{"compound": "VLuSi", "space_group": "P-62m", "method": "r2SCAN meta-GGA", "density ρ [g/cm3]": 7.66, "formation energy with respect to competing phases [meV/atom]": 48, "atomization energy per atom [eV atom⁻¹]": 5.17, "D(E_F) [per eV per atom]": 0.66}